Computed values

SOGGA gives copper substituting for tungsten in β-WP<sub>2</sub> (1 out of 12) (remark: doubtful: it includes the strain energy of another functional's geometry) a substitution energy of 2.69 eV.

DFT-PBEsol predicts that iridium substituting for tantalum in alpha-Ta<sub>2</sub>C (space group P-3m1, No. 164) (1 out of 18) has a substitution energy of 1.73 eV.

DFT-HSE06 gives Zn substituting for Ga (site 2 of 3) in HfRh4Ga3 (space group P4/mmm) (1 in 12) a substitution energy of 0.10 eV.

DFT-PBEsol gives La substituting for Ca in CaRh3Sn2 (space group P6mm) (1 in 6) a substitution energy of -1.07 eV.

PET-OMat-S (machine-learned potential) gives magnesium substituting for indium (4-fold site) in rhombohedral As1 Ga2 In2 N3 (space group R3m, No. 160) (1 out of 8) a substitution energy of -1.61 eV.

DFT-PBEsol gives Nb substituting for Pb in PbO2 (space group Pnma) (1 in 8) a substitution energy of -6.71 eV.

DFT-HSE06 predicts that gallium substituting for zinc in trigonal Co2 Ge2 Sc1 Zn1 (space group P-3m1, No. 164) (1 out of 6) has a substitution energy of -0.21 eV.

DFT-r2SCAN gives silver substituting for palladium (next to 4 Cu, 4 Mg and 6 Pd) in tetragonal Cu1 Mg4 Pd5 (space group P4/mmm, No. 123) (1 out of 20) a substitution energy of 0.82 eV.

PET-OMAD-S+D3(BJ) (machine-learned potential) gives selenium substituting for sulfur (site 2 of 5) in triclinic In2 S5 Sn1 (space group P1, No. 1) (1 out of 20) a substitution energy of 0.27 eV.

DFT (LDA) gives Ba substituting for Sr (site 1 of 2) in Sr8Sb5Te (space group I-4) (1 in 16) (remark: doubtful: it includes the strain energy of another functional's geometry) a substitution energy of 0.07 eV.

MS-PBEl gives vanadium substituting for molybdenum in tetragonal Mo1 Pd1 Ti2 (space group P4/mmm, No. 123) (1 out of 8) a substitution energy of 0.36 eV.

r²SCAN+rVV10 gives gallium substituting for zinc (site 1 of 5) in trigonal Cd1 S1 Se5 Zn5 (space group P3m1, No. 156) (1 out of 15) a substitution energy of 1.56 eV.

MACE-MPA-0 (machine-learned potential) gives Se substituting for O in ZrSiO4 (space group I41/amd) (1 in 32) a substitution energy of 6.17 eV.

DFT-PBEsol predicts that sodium substituting for calcium in cubic antiperovskite Ca<sub>3</sub>GeO (space group Pm-3m, No. 221) (1 out of 24) (remark: doubtful: a reported test of magnetic order or of stability may not show what is said of it) has a substitution energy of 0.88 eV.

DFT-r2SCAN predicts that nickel substituting for copper (site 2 of 3) in eta2-AlCu (1 out of 15) has a substitution energy of -0.87 eV.

DFT (LDA) gives germanium substituting for aluminum in tetragonal Ag1 Al1 O4 Zn2 (space group I-42m, No. 121) (1 out of 4) (remark: doubtful: it includes the strain energy of another functional's geometry) a substitution energy of 3.52 eV.